When the 96 O atoms in amorphous-phase InGaZnO$_4$ (defect-free, melt-quenched sample 3) is calculated with LAK on r2SCAN geometries (remark: such values missed their lab check; a learned potential made the glass), the mean size of the quadrupole coupling C_Q of ¹⁷O (over all) is 3.55 MHz, the mean size of the quadrupole coupling C_Q of ¹⁷O (over the 48 bonded to 3 metals) is 4.69 MHz and the mean size of the quadrupole coupling C_Q of ¹⁷O (over the 48 bonded to 4 metals) is 2.42 MHz.